hexagonal molybdenum mononitride (MoN) (P-6m2, no. 187) by DFT-PBEsol => phonon-limited resistivity at 300 K along the best direction 14.48 μΩ cm, ratio of the highest to the lowest resistivity by direction 5.12, phonon-limited resistivity at 77 K by Ziman's formula 1.77 μΩ cm, rise of the phonon-limited resistivity with temperature at 300 K 0.429 % per K, Drude lifetime of the electrons at 300 K 6.5 fs, plasma energy in PBEsol 6.15 eV
orthorhombic Y3GeSe2 (Immm, no. 71) by DFT-r2SCAN => phonon-limited resistivity at 300 K along the best direction 17.91 μΩ cm
hexagonal AlCu6Si (P-6m2, no. 187), spin-orbit: if heavy by DFT-r2SCAN => phonon-limited resistivity at 300 K along the best direction 4.95 μΩ cm, ratio of the highest to the lowest resistivity by direction 1.47, phonon-limited resistivity at 77 K by Ziman's formula in r2SCAN, with any correction for spin-orbit coupling 0.88 μΩ cm, rise of the phonon-limited resistivity with temperature at 300 K in r2SCAN, with any correction for spin-orbit coupling 0.372 % per K, Drude lifetime of the electrons at 300 K in r2SCAN, with any correction for spin-orbit coupling 14.0 fs, plasma energy in r2SCAN, with any correction for spin-orbit coupling 7.45 eV
Sc3Zr2N5 (C2/m) by DFT-PBEsol => phonon-limited resistivity at 300 K along the best direction 10.78 μΩ cm, ratio of the highest to the lowest resistivity by direction 1.07, phonon-limited resistivity at 77 K by Ziman's formula 0.45 μΩ cm, rise of the phonon-limited resistivity with temperature at 300 K 0.505 % per K, Drude lifetime of the electrons at 300 K 12.7 fs, plasma energy in PBEsol 5.86 eV
cubic AgCuDy2 (Fm-3m, no. 225) by DFT-PBEsol => phonon-limited resistivity at 300 K along the best direction 18.71 μΩ cm, ratio of the highest to the lowest resistivity by direction 1.00, phonon-limited resistivity at 77 K by Ziman's formula 4.09 μΩ cm, rise of the phonon-limited resistivity with temperature at 300 K 0.341 % per K, Drude lifetime of the electrons at 300 K 10.0 fs, plasma energy in PBEsol 5.10 eV
tetragonal Al5Mn3 (I4/mmm, no. 139) by DFT-PBEsol => phonon-limited resistivity at 300 K along the best direction 15.72 μΩ cm, mean spin polarisation of a current that phonons alone scatter 20 %, size of the mean spin polarisation of a current that phonons alone scatter 20 %, largest spin polarisation along any direction of a current that phonons alone scatter 43 %
Ni2GaAl2 (P-3m1) by DFT-PBEsol => phonon-limited resistivity at 300 K along the best direction 4.94 μΩ cm, ratio of the highest to the lowest resistivity by direction 1.63, phonon-limited resistivity at 77 K by Ziman's formula 0.60 μΩ cm, rise of the phonon-limited resistivity with temperature at 300 K 0.391 % per K, Drude lifetime of the electrons at 300 K 29.2 fs, plasma energy in PBEsol 5.44 eV
trigonal Al4Be16Rh3Ru (P3m1, no. 156) by DFT-PBEsol => phonon-limited resistivity at 300 K along the best direction 16.88 μΩ cm, ratio of the highest to the lowest resistivity by direction 2.29, phonon-limited resistivity at 77 K by Ziman's formula 0.99 μΩ cm, rise of the phonon-limited resistivity with temperature at 300 K 0.536 % per K, Drude lifetime of the electrons at 300 K 38.2 fs, plasma energy in PBEsol 2.48 eV